Computed values

Task: estimate the r²SCAN result for ZrGeO4 (space group I4_1/amd).
Answer: shear modulus 89 GPa and Young's modulus 235 GPa